First-principles data

compound	symmetry	experiment	method	result
NiBe₄Zn	F4̄3m	-	the RPA on formation and cohesion (on r2SCAN's orbitals)	E_coh (RPA) 3.23 eV atom⁻¹; formation energy in the random phase approximation -0.21 eV atom⁻¹
Au₈Cd	I4/mmm	-	the RPA on formation and cohesion (on r2SCAN's orbitals)	E_coh (RPA) 3.10 eV atom⁻¹; formation energy in the random phase approximation -0.07 eV atom⁻¹
ScIn₇	P4/mmm	-	the RPA on formation and cohesion (on r2SCAN's orbitals)	E_coh (RPA) 2.77 eV atom⁻¹
Y₃GeSe₂	Immm	-	the RPA on formation and cohesion (on r2SCAN's orbitals)	E_coh (RPA) 5.36 eV atom⁻¹; formation energy in the random phase approximation -1.79 eV atom⁻¹
BaCuSF	P4/nmm	-	the RPA on formation and cohesion (on r2SCAN's orbitals)	E_coh (RPA) 4.42 eV atom⁻¹; formation energy in the random phase approximation -2.289 eV atom⁻¹
BaMgF₄	Cmcm	-	the RPA on formation and cohesion (on r2SCAN's orbitals)	E_coh (RPA) 4.98 eV atom⁻¹; formation energy in the random phase approximation -3.97 eV atom⁻¹
LiAu₃In	Cm	-	the RPA on formation and cohesion (on r2SCAN's orbitals)	E_coh (RPA) 3.09 eV atom⁻¹
HfZr₃N	Pmn2₁	-	the RPA on formation and cohesion (on r2SCAN's orbitals)	E_coh (RPA) 6.55 eV atom⁻¹
BaSr₃SbAsO	I4mm	-	the RPA on formation and cohesion (on r2SCAN's orbitals)	E_coh (RPA) 3.89 eV atom⁻¹
RhSn	Pnma	-	the RPA on formation and cohesion (on r2SCAN's orbitals)	E_coh (RPA) 5.01 eV atom⁻¹
NaLi2Sb	Fm-3m	-	the RPA on formation and cohesion (on r2SCAN's orbitals)	E_coh (RPA) 2.36 eV atom⁻¹; formation energy in the random phase approximation -0.71 eV atom⁻¹
layered α-LiAlO₂	-	LiAlO2 (γ, P41212): formation enthalpy = -1188.7 kJ/mol (298.15 K, solution calorimetry)	the RPA on formation and cohesion (on r2SCAN's orbitals)	E_coh (RPA) 5.44 eV atom⁻¹; formation energy in the random phase approximation -3.05 eV atom⁻¹
SrHI	P4/nmm	-	the RPA on formation and cohesion (on r2SCAN's orbitals)	E_coh (RPA) 3.06 eV atom⁻¹; formation energy in the random phase approximation -1.38 eV atom⁻¹
Sc₂GeS	R3̄m	-	the RPA on formation and cohesion (on r2SCAN's orbitals)	E_coh (RPA) 5.06 eV atom⁻¹; formation energy in the random phase approximation -1.44 eV atom⁻¹
Hf4AlC3	P63/mmc	-	the RPA on formation and cohesion (on r2SCAN's orbitals)	E_coh (RPA) 7.16 eV atom⁻¹; formation energy in the random phase approximation -0.92 eV atom⁻¹
Ca₄AsBr₅	Cmmm	-	the RPA on formation and cohesion (on r2SCAN's orbitals)	E_coh (RPA) 3.57 eV atom⁻¹